Calculated properties

r2SCAN gives SrCu2SiSe4 [Ama2] a high-frequency dielectric constant ε∞ (r2SCAN) of 7.01.
r2SCAN+rVV10 gives Hg₂CdZnS₄ [No. 115] a volume per atom of 24 Å^3/atom.
r2SCAN predicts that gallium-doped Ge–10% Si alloy grown at 800 °C with a dopant concentration of 10^20.11 cm⁻³ (remark: an upper limit) has a log10 of the compensating charge concentration in cm⁻³ of 12.
r2SCAN predicts that tetragonal SrTiO₃ has an EST (hole) of 0.18 eV and a self-trapped hole (STH) level above Ev of 1.01 eV.
LDA gives Ta-doped Cu (dilute limit, −0.8 GPa, 410 °C) (remark: positive pressure is hydrostatic tension) a ΔV_rel(solute) of 8.17 Å3, an attempt rate of 4.21 THz, a solute diffusion activation energy of 2.03 eV and a log base 10 of the solute diffusivity in square centimeters per second of -17.03.
r2SCAN gives BaRu₂SiAs [No. 107] a ρ_calc of 7.06 g/cc, a decomposition energy (negative if stable) of 58 meV atom⁻¹, an E_coh per atom of 5.18 eV atom⁻¹ and a total DOS at the Fermi energy of 0.43 per eV per atom.
r2SCAN+rVV10 predicts that TlGaF₄ [No. 63] has a heat of formation of -2.7 eV atom⁻¹.
r2SCAN+rVV10 predicts that the CaPb(OH)₄(011) surface [No. 10] (remark: perhaps lowered by a distortion) has a surface formation energy of 0.3 J m-2.